Computed values

With ωB97M-V//ωB97X-D3(BJ), we obtain for the gas-phase dissociative electron attachment e⁻ + SiF2 → SiF⁻ + F (remark: not checked against measurements) a thermodynamic energy threshold E_thr at 0 K of 5.92 eV.

With B2GP-PLYP-D3(BJ)//ωB97X-D3(BJ), we obtain for the gas-phase ion-pair formation e⁻ + Ga(acac)3 → Ga(acac)2⁺ + acac⁻ + e⁻ (acac: acetylacetonato) (remark: not checked against measurements) a thermodynamic energy threshold E_thr at 0 K of 6.07 eV.

Calculations on the gas-phase ion-pair formation e⁻ + C2H3F → CHF=CH⁺ (rearranged) + H⁻ + e⁻ (parent molecule: fluoroethylene) with CCSD(T)//ωB97X-D3(BJ) (remark: not checked against measurements) yield a thermodynamic energy threshold E_thr at 0 K of 12.88 eV.

Calculations on the gas-phase dissociative ionization e⁻ + WPhCl5 → WPhCl4 + Cl⁺ + 2 e⁻ with r²SCAN-D4//ωB97X-D3(BJ) (remark: not checked against measurements) yield a thermodynamic energy threshold E_thr at 0 K of 15.13 eV.

Calculations on GeCl₂⁻ formation from gaseous GeCl₂(NH₃) by electron-induced dipolar dissociation with loss of NH₃⁺ with ωB97M-V//ωB97X-D3(BJ) (remark: not checked against measurements) yield a thermodynamic energy threshold E_thr at 0 K of 9.54 eV.

With r²SCAN-D4//ωB97X-D3(BJ), we obtain for the gas-phase dissociative ionization e⁻ + Ru(C6H6)(C4H6) → Ru(C6H6)⁺ + 1,3-C4H6 + 2 e⁻ (ligand: butadiene) (remark: not checked against measurements) a thermodynamic energy threshold E_thr at 0 K of 9.97 eV.

With PBE0-D3(BJ)//ωB97X-D3(BJ), we obtain for the gas-phase dissociative ionization e⁻ + TaO2I → TaO2 + I⁺ + 2 e⁻ (remark: not checked against measurements; includes a large, rough spin-orbit shift) a thermodynamic energy threshold E_thr at 0 K of 13.54 eV.

With r²SCAN-D4//ωB97X-D3(BJ), we obtain for the gas-phase ion-pair formation e⁻ + MoClI → MoI⁺ + Cl⁻ + e⁻ (remark: not checked against measurements) a thermodynamic energy threshold E_thr at 0 K of 8.16 eV.